Computed values

YPdPtAl (P63mc, hexagonal) | r2SCAN | interband ε2 (0.5 eV): 107 | interband ε2 (0.75 eV): 50 | interband ε2 (1 eV): 28 | interband ε2 (1.25 eV): 22 | interband ε2 (1.5 eV): 15 | interband ε2 (2 eV): 9.0
Mg3Cu4Al2 (C2/m, monoclinic) | r2SCAN | interband ε2 (0.5 eV): 83 | interband ε2 (0.75 eV): 69 | interband ε2 (1 eV): 67 | interband ε2 (1.25 eV): 39 | interband ε2 (1.5 eV): 32 | interband ε2 (2 eV): 25
TiMnPt2Ga2 (P-3m1, trigonal) | r2SCAN | interband ε2 (3 eV): 12 | interband ε2 (5 eV): 9.7
ZrNi4Si2 (P42/mnm, tetragonal) | r2SCAN | interband ε2 (3 eV): 10 | interband ε2 (5 eV): 9.3
CaSc3 (P-6m2, hexagonal) | r2SCAN | interband ε2 (0.5 eV): 36 | interband ε2 (0.75 eV): 40 | interband ε2 (1 eV): 34 | interband ε2 (1.25 eV): 27 | interband ε2 (1.5 eV): 24 | interband ε2 (2 eV): 18
BaSrPd2In4 (Amm2, orthorhombic) | r2SCAN | interband ε2 (0.5 eV): 51 | interband ε2 (0.75 eV): 36 | interband ε2 (1 eV): 34 | interband ε2 (1.25 eV): 26 | interband ε2 (1.5 eV): 17 | interband ε2 (2 eV): 16
Ta3CSb (Cmcm, orthorhombic) | r2SCAN | interband ε2 (3 eV): 16 | interband ε2 (5 eV): 12
La6MgZn5 (Immm) | r2SCAN | interband ε2 (0.5 eV): 44 | interband ε2 (0.75 eV): 27 | interband ε2 (1 eV): 32 | interband ε2 (1.25 eV): 34 | interband ε2 (1.5 eV): 30 | interband ε2 (2 eV): 22
CuAu2Zn6 (Immm, orthorhombic) | r2SCAN | interband ε2 (3 eV): 8.6 | interband ε2 (5 eV): 4.1
Sc2MgPt2 (Immm, orthorhombic) | r2SCAN | interband ε2 (0.5 eV): 31 | interband ε2 (0.75 eV): 26 | interband ε2 (1 eV): 28 | interband ε2 (1.25 eV): 25 | interband ε2 (1.5 eV): 19 | interband ε2 (2 eV): 14
Sc3HfZn2 (P4/mmm) | r2SCAN | interband ε2 (0.5 eV): 61 | interband ε2 (0.75 eV): 30 | interband ε2 (1 eV): 24 | interband ε2 (1.25 eV): 21 | interband ε2 (1.5 eV): 18 | interband ε2 (2 eV): 14
SrNiGeSi2 (I4mm, tetragonal) | r2SCAN | interband ε2 (0.5 eV): 72 | interband ε2 (0.75 eV): 37 | interband ε2 (1 eV): 38 | interband ε2 (1.25 eV): 21 | interband ε2 (1.5 eV): 15 | interband ε2 (2 eV): 17
Sc5Re24 (I-43m) | r2SCAN | interband ε2 (0.5 eV): 80 | interband ε2 (0.75 eV): 54 | interband ε2 (1 eV): 53 | interband ε2 (1.25 eV): 34 | interband ε2 (1.5 eV): 34 | interband ε2 (2 eV): 35
Cu2AgAu3 (P4/mmm, tetragonal) | r2SCAN | interband ε2 (0.5 eV): 26 | interband ε2 (0.75 eV): 14 | interband ε2 (1 eV): 8.7 | interband ε2 (1.25 eV): 3.9 | interband ε2 (1.5 eV): 2.1 | interband ε2 (2 eV): 4.8
La2PtZn2 (C2/m, monoclinic) | r2SCAN | interband ε2 (0.5 eV): 94 | interband ε2 (0.75 eV): 56 | interband ε2 (1 eV): 39 | interband ε2 (1.25 eV): 31 | interband ε2 (1.5 eV): 23 | interband ε2 (2 eV): 11
Ni4GaP (Pmc21, orthorhombic) | r2SCAN | interband ε2 (0.5 eV): 40 | interband ε2 (0.75 eV): 39 | interband ε2 (1 eV): 41 | interband ε2 (1.25 eV): 35 | interband ε2 (1.5 eV): 26 | interband ε2 (2 eV): 22
Co3Ga2Ge2 (Immm, orthorhombic) | r2SCAN | interband ε2 (0.5 eV): 24 | interband ε2 (0.75 eV): 16 | interband ε2 (1 eV): 13 | interband ε2 (1.25 eV): 17 | interband ε2 (1.5 eV): 17 | interband ε2 (2 eV): 16
Rh3Sb2As2 (P21/c, monoclinic) | r2SCAN | interband ε2 (0.5 eV): 44 | interband ε2 (0.75 eV): 36 | interband ε2 (1 eV): 26 | interband ε2 (1.25 eV): 27 | interband ε2 (1.5 eV): 26 | interband ε2 (2 eV): 21
La2Rh2Au3 (C2/m, monoclinic) | r2SCAN | interband ε2 (0.5 eV): 40 | interband ε2 (0.75 eV): 30 | interband ε2 (1 eV): 26 | interband ε2 (1.25 eV): 25 | interband ε2 (1.5 eV): 24 | interband ε2 (2 eV): 19
UCo4B (P6/mmm) | r2SCAN | interband ε2 (0.5 eV): 67 | interband ε2 (0.75 eV): 51 | interband ε2 (1 eV): 41 | interband ε2 (1.25 eV): 46 | interband ε2 (1.5 eV): 35 | interband ε2 (2 eV): 31
LaCu4P2 (R-3m) | r2SCAN | interband ε2 (0.5 eV): 0.50 | interband ε2 (0.75 eV): 6.5 | interband ε2 (1 eV): 9.6 | interband ε2 (1.25 eV): 14 | interband ε2 (1.5 eV): 19 | interband ε2 (2 eV): 19
BaAu4Sn12 (Im-3) | r2SCAN | interband ε2 (0.5 eV): 62 | interband ε2 (0.75 eV): 57 | interband ε2 (1 eV): 45 | interband ε2 (1.25 eV): 51 | interband ε2 (1.5 eV): 52 | interband ε2 (2 eV): 31
YRh2Zn (Fm-3m) | r2SCAN | interband ε2 (3 eV): 11 | interband ε2 (5 eV): 6.1
Mg2CuIn2 (Ibam, orthorhombic) | r2SCAN | interband ε2 (3 eV): 5.7 | interband ε2 (5 eV): 2.0